Simulation summary

We ran GGA-PBEsol on Ni4ZnAl3 (P4/mmm) and found that its density of electronic states g(E) within roughly 0.2 eV on either side of the Fermi level is 0.470 states/eV per atom.
We ran PBE+U on LiNiSn2O6 (C2/c) and found that its cell volume per atom is 12.8 Å^3/atom.
We ran r²SCAN on ScZnAlO4 (R3m) (-3.6% (0001) biaxial strain) and found that its effective mass of electrons is 0.46 m₀.
We ran r²SCAN on B2 iron monoaluminide (+2.4% (001) biaxial strain) and found that its magnetic moment is 0.88 μ_B/atom.
When Ti3Ni2Al4 (C222) is calculated with rev-vdW-DF2, the computed electronic band gap is 0.00 eV.
We ran r²SCAN on Hf3SnO8 (P-4m2) and found that its computed minimum vertical band gap is 3.307 eV.
When ordered LiCl0.75Br0.25 (C2/m) (+2.4% (010) biaxial strain) is calculated with GGA-PBE, the computed minimum vertical band gap is 5.325 eV.
When AgAl (P-6m2) (+2.4% uniaxial strain parallel to [0001]) is calculated with GGA-PBEsol, the mean Fermi velocity ⟨vF⟩ is 9.653 10⁵ m/s and the uniaxial stress (+ tensile, − compressive) is 2.836 GPa.